Computed values

* kesterite-type CZTS, temperature: 300, bands: hse06, carriers: electrons, doping: 19: strained cells' stresses (r2SCAN) longitudinal elastic stiffness given to AMSET 120 GPa
* skippenite (Bi2TeSe2) [R-3m]: strained cells' stresses (r2SCAN+rVV10) longitudinal elastic stiffness given to AMSET 59 GPa